Computed values

According to PBE+D3(BJ), NaLiS (F-43m, cubic) has an atomic volume of 18.7 A^3/atom.
According to MACE-MPA-0 (machine-learned potential), ordered InP0.25Sb0.75 (Cm, monoclinic) has a formation enthalpy of -0.12 eV atom⁻¹.
According to PBEsol, ordered CdAs0.5P1.5 (C2, monoclinic) has a K_0 of 51 GPa.
According to LDA, TaW2Si6 (Fmmm, orthorhombic) (remark: doubtful: it includes the strain energy of another functional's geometry) has a formation enthalpy of -0.45 eV atom⁻¹.
According to PBE, the (11-20) surface of LiBiO3 (R-3c) (5.5 Å film) has an ionization energy of 6.97 eV.
According to PET-OMAD-S (machine-learned potential), a (10-10)-oriented ordered Ta0.5Nb0.5N surface (P-3m1, trigonal) (5.0 Å thick film) has a γ_surf of 1.98 J/m².
According to MACE-MPA-0+D3(BJ) (machine-learned potential), H5AsP2O10 (P-1, triclinic) has a polycrystalline shear modulus in the Voigt-Reuss-Hill approximation of 24.35 GPa, an aggregate Young's modulus Y (VRH) of 59.75 GPa, a maximum zone-centre phonon frequency ω_max of the modelled cell of 3393 cm-1, an E_mix (ref. H5As3O10 and H5P3O10, both P-1) of -59.80 meV atom⁻¹ and a ν (Hill average) of 0.227.
According to r2SCAN+rVV10, a (110)-oriented TiTaRu2 surface (Fm-3m, cubic) (8.8 Å thick film) (remark: doubtful) has a near-Fermi-level density of states (DOS, window half-width ≈ 0.2 eV) of 0.647 states/eV per atom.
According to PBEsol, a (11-20)-oriented ordered Hg0.5Zn0.5S0.5Se0.5 surface (P3m1, trigonal) (6.1 Å thick film) has an average nearest-neighbour interatomic distance of 2.382 Å, a separation of the film's two opposite outermost atomic planes of 4.744 Å and a closest atom–atom distance of 2.248 Å.
At the PBEsol+D3 level, a sheet of brucite MgH2O2 (P-3m1) (5 layers) shows an ionization energy of 4.39 eV.
According to PBE+D3(BJ), ordered InSe0.5S0.5 (Cm, monoclinic) has an atomic volume of 27.8 A^3/atom.
At the r2SCAN level, a Bi_{Sb} center in aurostibite (gold diantimonide) (1/16 substitution) shows a substitutional energy of 0.11 eV.